DFT results

crystal	symmetry	functional	cell volume per atom [Å3/atom]
HfZr2O6	No. 164	r2SCAN meta-GGA	10.9